formula & system & theory & remark & harmonic frequency [1/cm] \\
\hline
SiO$_{2}$(101) (α-cristobalite, 4.9 single silanols/nm²) & band of the bend of OH bonded to Si (the higher in wavenumber of 2 such; one mode per cell) at the reacting site after the step O-H* + HfCp2Cl2 → O-Hf(C5H5)2Cl* + HCl, computational cell 1.6 nm² in area & rev-vdW-DF2 & such values missed their lab check in r2SCAN+rVV10; the product may have lower forms & 1003 \\